## titanium trialuminide (I4/mmm)
r2SCAN results
density: 3.43 g/cm³
energy above competing phases: -68 meV/atom
cohesive energy: 4.30 eV/atom
states at Fermi level: 0.31 per eV per atom
experiment: TiAl3 (tetragonal, I4/mmm): density = 3.37 g/cm³

## Cd3Se4Zn (P-43m)
HSE06 results
lattice thermal conductivity along a at 300 K by the Boltzmann equation in HSE06: 6.92 W/(m K)
lattice thermal conductivity along b at 300 K by the Boltzmann equation in HSE06: 6.92 W/(m K)
lattice thermal conductivity along c at 300 K by the Boltzmann equation in HSE06: 6.92 W/(m K)
free path beyond which half of the heat is carried at 300 K by the Boltzmann equation in HSE06: 179.2 nm
mean lattice thermal conductivity with one isotope of each element at 300 K by the Boltzmann equation in HSE06: 7.03 W/(m K)
share of the heat-carrying phonons' scattering that is by four-phonon collisions at 300 K by the Boltzmann equation in HSE06: 19.1 %

## NaSe8Sn4 (P-3m1), (01-11) surface plane
r²SCAN+rVV10 results
surface energy: 0.4 J/m²

## margarosanite (Ca2O9PbSi3)
DD-RSH-CAM with spin-orbit coupling results
computed band gap: 7.1 eV